DFT results

According to DD-PBE0 on HSE06 geometries, the Hf$_{Al}$-Zn$_{Al}$ complex in wurtzite aluminium nitride (space group P6$_{3}$mc, hexagonal) (charge -1, spin 1/2, about Cs symmetry, nucleus: N with 3 Al at 1.87 to 1.89 Å and 1 Hf at 2.13 Å, 2.13 Å from the atom with the most spin) (remark: rough, as it's sensitive to the k-mesh) has an isotropic ¹⁴N hfcc of 5.89 MHz and a dipolar hyperfine coupling T of ¹⁴N (A∥ = A$_{iso}$ + 2T) of 1.30 MHz.